| compound | system | method | remark | result |
|---|---|---|---|---|
| a-GaZnO (Ga:Zn = 1:2) | Zn atom (bonded to 4 O at 1.92 to 2.05 Å) (the lower in coupling of 2 such), defect-free quenched configuration #5 | r2SCAN with semicore states | such values missed their lab check; a learned potential made the glass; the sign means little, as η is near 1 | electric quadrupole interaction constant C_Q(⁶⁷Zn) -23.9 MHz |
| amorphous Ga-Zn oxide (Ga:Zn = 1:5) | Zn atom (bonded to 4 O; to 3 O without the defect; 3.78 Å from the defect) at an O vacancy with one H 2.5 Å away (charge -1; as H on metal; the missing O was bonded to 1 Ga and 3 Zn; the metals nearest to the vacant site are Ga at 1.6 Å, Zn at 1.6 Å, Zn at 1.7 Å, Zn at 2.5 Å and Ga at 3.2 Å) | DFT (r2SCAN) | such values missed their lab check; a learned potential made the glass; metals trap two of the electrons, and in HSE06 such forms are almost never as stable as charge +1 | electric quadrupole interaction constant C_Q(⁶⁷Zn) 41.4 MHz; quadrupolar asymmetry 0.21 |
| amorphous Ga-Zn oxide (Ga:Zn = 2:1) | Zn atom (bonded to 4 O at 1.90 to 2.26 Å), defect-free, quenched sample 4 | LAK on r2SCAN geometries | such values missed their lab check; a learned potential made the glass | electric quadrupole interaction constant C_Q(⁶⁷Zn) 24.3 MHz |
| a-InZnO (In:Zn = 2:1) | Zn atom (bonded to 5 O at 1.95 to 2.36 Å), defect-free quenched configuration #5 | r2SCAN with semicore states | such values missed their lab check; a learned potential made the glass | electric quadrupole interaction constant C_Q(⁶⁷Zn) -16.6 MHz |
| a-GaZnO (Ga:Zn = 1:1) | Zn atom (bonded to 4 O at 1.96 to 2.01 Å), defect-free quenched configuration #7 | r2SCAN with semicore states | such values missed their lab check; a learned potential made the glass | electric quadrupole interaction constant C_Q(⁶⁷Zn) -8.0 MHz |
| amorphous In-Zn oxide (In:Zn = 1:3) | Zn atom (bonded to 4 O at 1.96 to 2.04 Å) (the lower in coupling of 2 such), defect-free, quenched sample 6 | LAK on r2SCAN geometries | such values missed their lab check; a learned potential made the glass | electric quadrupole interaction constant C_Q(⁶⁷Zn) -18.8 MHz |
| amorphous oxide with a metal composition of In:Ga:Zn = 2:1:3 | Zn atom (bonded to 4 O; 2.49 Å from the defect) at interstitial H (charge +1; as a hydroxyl; nearest metals Zn at 2.2 Å, Zn at 2.4 Å, Zn at 2.4 Å, Zn at 2.5 Å and Zn at 3.2 Å) | LAK on r2SCAN geometries | such values missed their lab check; a learned potential made the glass; includes a lasting rearrangement of the glass | electric quadrupole interaction constant C_Q(⁶⁷Zn) -18.5 MHz |
| amorphous oxide with a metal composition of In:Ga:Zn = 1:4:1 | Zn atom (bonded to 5 O and 1 H; to 5 O without the defect; 1.91 Å from the defect) at interstitial H (charge -1; as H on metal; nearest metals Ga at 1.7 Å, Zn at 1.9 Å, Ga at 2.5 Å, Ga at 2.6 Å and Ga at 3.2 Å) | DFT (r2SCAN) | such values missed their lab check; a learned potential made the glass; usually not the lowest form at this charge | electric quadrupole interaction constant C_Q(⁶⁷Zn) 9.5 MHz; quadrupolar asymmetry 0.42 |
| amorphous In-Ga-Zn oxide (In:Ga:Zn = 1:3:6) | Zn atom (bonded to 4 O; 2.57 Å from the defect) at interstitial H (charge -1; as a hydroxyl; nearest metals Zn at 2.6 Å, Zn at 2.6 Å, Zn at 2.6 Å, Ga at 2.6 Å and Zn at 2.8 Å) | LAK on r2SCAN geometries | such values missed their lab check; a learned potential made the glass; it may ionize in a larger cell; metals trap two of the electrons, and in HSE06 such forms are almost never as stable as charge +1; includes a lasting rearrangement of the glass | electric quadrupole interaction constant C_Q(⁶⁷Zn) 43.1 MHz |
| a-InZnO (In:Zn = 1:2) | Zn atom (bonded to 4 O at 1.93 to 2.05 Å), defect-free quenched configuration #4 | r2SCAN with semicore states | such values missed their lab check; a learned potential made the glass | electric quadrupole interaction constant C_Q(⁶⁷Zn) -21.9 MHz |
| amorphous oxide with a metal composition of In:Ga:Zn = 1:2:1 | Zn atom (bonded to 4 O at 1.95 to 2.06 Å), defect-free quenched configuration #8 | r2SCAN with semicore states | such values missed their lab check; a learned potential made the glass; the sign means little, as η is near 1 | electric quadrupole interaction constant C_Q(⁶⁷Zn) -22.8 MHz |
| amorphous In-Zn oxide (In:Zn = 1:5) | Zn atom (with a share of the trapped electrons; neighbours O at 1.92, 2.01 and 2.01 Å; nearest metal In at 2.52 Å; 1.91 Å from the defect) at an O vacancy with one H 3.5 Å away (charge -1; as H on metal; the missing O was bonded to 1 In and 3 Zn; the metals nearest to the vacant site are In at 1.6 Å, Zn at 1.9 Å, Zn at 2.6 Å, Zn at 2.6 Å and Zn at 3.0 Å) | LAK on r2SCAN geometries | such values missed their lab check; a learned potential made the glass; metals trap two of the electrons, and in HSE06 such forms are almost never as stable as charge +1; includes a lasting rearrangement of the glass; the sign means little, as η is near 1 | electric quadrupole interaction constant C_Q(⁶⁷Zn) 13.4 MHz; quadrupolar asymmetry 0.91 |